First-principles data

Si-Si scission by HF(aq) (Si model cluster: Si(SiH3)F2-SiH3), 2 further explicit waters, etchant at 1 mol/L, associative path / B3LYP-D4/C-PCM (remark: this method missed its lab check) / ΔG at 25 °C from the lower to the upper of the two points defining the ωB97M-V barrier: 115.9 kJ mol⁻¹
the aqueous oxidation of the Si-C bond of Si(OSiH3)3-CH3 (a cluster model of a low-k organosilicate) by peracetic acid, 3 further explicit waters, etchant at 1 mol/L, multistep oxidation / B3LYP-D4/C-PCM (remark: this method missed its lab check) / ΔG at 25 °C from the lower to the upper of the two points defining the ωB97M-V barrier: 146.6 kJ mol⁻¹
the aqueous cleavage of the Si-N bond of Si(NHSiH3)2F-NHSiH3 (a cluster model of silicon nitride) by HF with HCl, 3 further explicit waters, etchant at 1 mol/L, its parts already together, associative path / B3LYP-D4/C-PCM (remark: this method missed its lab check; ωB97M-V's Si-N barriers are far below those from measured etch rates) / ΔG at 25 °C from the lower to the upper of the two points defining the ωB97M-V barrier: 42.2 kJ mol⁻¹
aqueous-phase HF attack that cleaves the Hf–O bond of the Hf-silicate model cluster HfF3-OSi(OH)3, 3 further explicit waters, etchant at 1 mol/L, a path on which the metal first binds the new group / B3LYP-D4/C-PCM (remark: this method missed its lab check; the metal has fewer neighbors than in many solids, so may react far more easily than its film; the metal may hold too few waters; ωB97M-V's barriers on metals are below measured ones; forms with a further bridge, which can be much lower, were left out) / ΔG at 25 °C from the lower to the upper of the two points defining the ωB97M-V barrier: 43.1 kJ mol⁻¹
Si-N bond breaking by HF(aq) plus H3O⁺(aq) in SiCN modeled as a Si(OH)3-N(CH3)2 cluster, 3 further explicit waters, etchant at 1 mol/L, its parts already together, associative path / B3LYP-D4/C-PCM (remark: this method missed its lab check; ωB97M-V's Si-N barriers are far below those from measured etch rates) / ΔG at 25 °C from the lower to the upper of the two points defining the ωB97M-V barrier: 27.5 kJ mol⁻¹
cleavage of the Si–O bond in Si(CH3)(OH)2-OSiH3, a molecular model of low-k organosilicate glass, by the OH⁻ ion in water, 3 further explicit waters, etchant at 1 mol/L, associative path / B3LYP-D4/C-PCM (remark: this method missed its lab check) / ΔG at 25 °C from the lower to the upper of the two points defining the ωB97M-V barrier: 77.8 kJ mol⁻¹
scission of the Si-N bond of Si(OH)3-NHSi(OH)3 (a Si3N4 model cluster) by OH⁻ in aqueous solution, 3 further explicit waters, etchant at 1 mol/L, associative path / B3LYP-D4/C-PCM (remark: this method missed its lab check; ωB97M-V's Si-N barriers are far below those from measured etch rates) / ΔG at 25 °C from the lower to the upper of the two points defining the ωB97M-V barrier: 68.3 kJ mol⁻¹
Si-O bond breaking by H2O in the water-solvated Si(OH)3-OSiF3 cluster model of SiO2, 3 further explicit waters, in pure water, associative path / B3LYP-D4/C-PCM (remark: this method missed its lab check) / ΔG at 25 °C from the lower to the upper of the two points defining the ωB97M-V barrier: 67.7 kJ mol⁻¹
Si–O bond cleavage in Si(OH)F2-OSiH3 (SiO2 cluster model) by HF with H3PO4 in aqueous solution, 3 further explicit waters, etchant at 1 mol/L, its parts already together, associative path / B3LYP-D4/C-PCM (remark: this method missed its lab check) / ΔG at 25 °C from the lower to the upper of the two points defining the ωB97M-V barrier: 46.8 kJ mol⁻¹
the aqueous cleavage of the Si-Si bond of SiH2(OH)-SiF3 (a cluster model of silicon) by HF2⁻, 3 further explicit waters, etchant at 1 mol/L, associative path / B3LYP-D4/C-PCM (remark: this method missed its lab check) / ΔG at 25 °C from the lower to the upper of the two points defining the ωB97M-V barrier: 25.3 kJ mol⁻¹
acidic In–As hydrolysis (cluster: InCl2(H2O)-AsH2, model for: InAs, etchant: aq. H3O⁺), 3 further explicit waters, etchant at 1 mol/L, hydrolysis / B3LYP-D4/C-PCM (remark: this method missed its lab check; the metal has fewer neighbors than in many solids, so may react far more easily than its film; the metal may hold too few waters; ωB97M-V's barriers on metals are below measured ones) / ΔG at 25 °C from the lower to the upper of the two points defining the ωB97M-V barrier: 67.4 kJ mol⁻¹
aqueous cleavage of the B-O bond of [B(OH)F2-OSiH3]⁻ (a cluster model of borosilicate glass) by HF with H3O⁺, 3 further explicit waters, etchant at 1 mol/L, its parts already together, dissociative path / B3LYP-D4/C-PCM (remark: this method missed its lab check) / ΔG at 25 °C from the lower to the upper of the two points defining the ωB97M-V barrier: 46.7 kJ mol⁻¹
aqueous Si–N bond cleavage by OH⁻ at a SiH-NH corner site of the Si4(NH)6 cage model of silicon nitride (other corners H-terminated), 3 further explicit waters, etchant at 1 mol/L, associative path / B3LYP-D4/C-PCM (remark: this method missed its lab check; ωB97M-V's Si-N barriers are far below those from measured etch rates) / ΔG at 25 °C from the lower to the upper of the two points defining the ωB97M-V barrier: 45.6 kJ mol⁻¹
breaking of the Si-Ge bond in a cluster model of SiGe, SiH2(GeH3)-GeH3, on reaction with NH3 in the aqueous phase, 3 further explicit waters, etchant at 1 mol/L, direct path with no adduct / B3LYP-D4/C-PCM (remark: this method missed its lab check; ωB97M-V's barriers for Ge and SiGe are far above those from measured etch rates) / ΔG at 25 °C from the lower to the upper of the two points defining the ωB97M-V barrier: 121.3 kJ mol⁻¹
the aqueous cleavage of the Ga-N bond of Ga(OH)2(H2O)-NHGa(OH)2(H2O) (a cluster model of GaN) by NH2OH (by its O), 3 further explicit waters, etchant at 1 mol/L, a path on which the metal first binds the new group / B3LYP-D4/C-PCM (remark: this method missed its lab check; the metal has fewer neighbors than in many solids, so may react far more easily than its film; the metal may hold too few waters; ωB97M-V's barriers on metals are below measured ones; forms with a further bridge, which can be much lower, were left out) / ΔG at 25 °C from the lower to the upper of the two points defining the ωB97M-V barrier: 73.4 kJ mol⁻¹
aqueous Si-N bond scission in Si(OH)3-NHSiH3 (a cluster representing silicon nitride) by H3PO4 in the presence of H3O⁺, 3 further explicit waters, etchant at 1 mol/L, its parts already together, associative path / B3LYP-D4/C-PCM (remark: this method missed its lab check; ωB97M-V's Si-N barriers are far below those from measured etch rates) / ΔG at 25 °C from the lower to the upper of the two points defining the ωB97M-V barrier: 21.1 kJ mol⁻¹